DFT results

Formula, System, Theory, Remark, Isotropic ²⁹Si hyperfine coupling a [MHz], Axial ²⁹Si hyperfine coupling b (A∥ = a + 2b) [MHz]
4H-SiC, "C–Al complex (Cᵢ–Al(Si)), 4H polytype, charge 0, spin 1/2, on the quasi-cubic site of Si, about Cs symmetry, nucleus: Si with 4 C at 1.85 to 1.90 Å, 4.54 Å from the atom with the most spin, mean of 2 alike", DFT-HSE06, "rough, as it's sensitive to the k-mesh; the isotropic part lacks core polarization", -12.3, -0.89